DFT results

At the r²SCAN level, tetragonal MnGa₂ in P4/mmm shows a shear modulus G of 47 GPa and a Young modulus of 116 GPa. At the r²SCAN level, tetragonal Y₄ZrRh₅ in P4/mmm shows a second-largest principal plasma energy ħω_p as a fraction of the largest of 0.78, a flat-surface absorptance averaged over the solar spectrum of 42 %, a visible light transmittance of a film 10 nm thick of 43 %, a negative of the ratio of the real to the imaginary part of the permittivity at 633 nm of 0.37, a R at 633 nm of 52 % and a reflectance contrast between polarisations at 633 nm of 1 points. According to r²SCAN, orthorhombic Ca₃Zn₄Ge₄ in Immm has a theoretical density of 5.21 g cm⁻³, a decomposition energy (negative if stable) of 21 meV atom⁻¹, a cohesion energy of 3.01 eV/atom and a D(E_F) of 0.15 per eV per atom. According to AMSET without the carriers' screening of phonons (r²SCAN's bands fitted to HSE06's, with spin-orbit coupling), CaC2-type barium dioxide has a fraction of electron scattering due to polar phonons in the pure crystal at 900 K of 100 %, a ratio of the maximum n-type power factor along the best axis to the worst-axis power factor at the same carrier concentration (AMSET, 900 K) of 4.1, an n-type PF_max at 900 K (AMSET, best axis) of 3.4 μW/(cm K²), an electron conductivity σ_n at 900 K (10¹⁹ electrons/cm³, AMSET) of 6 S/cm and an electron mobility at n = 10¹⁹ cm⁻³ and 900 K (AMSET) of 3 cm² V⁻¹ s⁻¹.